Simulation summary

tetragonal HfTi2PbS6 in P4/mmm, No. 123 by PBE → E_f -0.78 eV atom⁻¹
tetragonal AlIn4PSb4 in P4mm, No. 99, at 4 GPa by SevenNet-l3i5 (machine-learned potential) → volume per atom 24.1 A^3/atom
BaSrBi in Imm2, -2.4% biaxial strain in the (100) plane by PET-OMat-S (machine-learned potential) → E_strained − E_unstrained 9.061 meV/atom, average in-plane stress (σxx + σyy)/2 (tensile > 0) -1.452 GPa
hexagonal VTaN2 in P-6, No. 174, +0.75% uniaxial strain along [0001] by SevenNet-0 (machine-learned potential) → volume per atom 10.6 A^3/atom
orthorhombic Si3GeSn2 in Imm2, No. 44 by LDA (remark: without LO-TO splitting) → highest Γ-point phonon frequency 444 cm-1
tetragonal MgAlCH in P4/mmm, No. 123 by PBEsol → lowest optical phonon frequency at Γ (imaginary shown as negative) 193.1 cm-1
gamma-molybdenum monocarbide in P-6m2, No. 187, +2.25% shear strain between [1-100] and [11-20] by PET-OMAD-S (machine-learned potential) → E_strained − E_unstrained 3.219 meV/atom, shearing stress (τ) 4.450 GPa
orthorhombic monostrontium ruthenate in Imma, No. 74, +3% shear strain between [010] and [100] by PET-OMat-S (machine-learned potential) → E_strained − E_unstrained 0.403 meV/atom, shearing stress (τ) 0.114 GPa
cubic CdPdLu4 in F-43m, No. 216 by PBEsol → E_f -0.45 eV atom⁻¹
CdZn4Te5 in I-4m2 by bond-order (force field) → volume per atom 28.6 A^3/atom
trigonal MnAg2I6O18 in P3, No. 143 by PBE+U → lattice parameter a 9.739 Å, lattice parameter c 5.484 Å
PtS2, sheet, +4.8% biaxial strain in its plane by PBE → VBM depth below vacuum 6.22 eV